Calculated properties

r²SCAN run on dinickel silicide (space group Pnma), vacancy-assisted Fe migration, on Ni's site, paired with a vacancy of Ni, axes b < a < c (remark: not checked against measurements) finished: solute–vacancy binding enthalpy at 0 K (positive when the pair is bound) = 0.05 eV
RPBE on r2SCAN geometries run on TiSi (space group Pnma), Cd migration by the vacancy mechanism, on Si's site, paired with a vacancy of Si, axes b < c < a (remark: not checked against measurements) finished: solute–vacancy binding enthalpy at 0 K (positive when the pair is bound) = 0.16 eV
r²SCAN run on ZrB2 (space group P6/mmm), Bi migration by the vacancy mechanism, on Zr's site, paired with a vacancy of Zr (remark: not checked against measurements; may not be converged with the cell's size) finished: solute–vacancy binding enthalpy at 0 K (positive when the pair is bound) = 0.54 eV
RPBE on r2SCAN geometries run on OsAl (space group Pm-3m), vacancy-assisted Mn migration, on Os's site, paired with a vacancy of Os (remark: not checked against measurements) finished: solute–vacancy binding enthalpy at 0 K (positive when the pair is bound) = 0.07 eV
r²SCAN run on RuTi (space group Pm-3m), vacancy-assisted Re migration, on Ti's site, paired with a vacancy of Ti (remark: not checked against measurements; may not be converged with the cell's size) finished: solute–vacancy binding enthalpy at 0 K (positive when the pair is bound) = 0.42 eV
optB86b-vdW on r2SCAN geometries run on tantalum nitride (space group P-6m2), vacancy-assisted Ir migration, on N's site, paired with a vacancy of N (remark: not checked against measurements) finished: solute–vacancy binding enthalpy at 0 K (positive when the pair is bound) = 1.25 eV
r²SCAN run on VN (space group P-6m2), Ir migration by the vacancy mechanism, on V's site, paired with a vacancy of V (remark: not checked against measurements) finished: solute–vacancy binding enthalpy at 0 K (positive when the pair is bound) = 0.91 eV
optB86b-vdW on r2SCAN geometries run on trimolybdenum silicide (space group Pm-3n), vacancy-assisted Rh migration, on Mo's site, paired with a vacancy of Mo (remark: not checked against measurements) finished: solute–vacancy binding enthalpy at 0 K (positive when the pair is bound) = 0.77 eV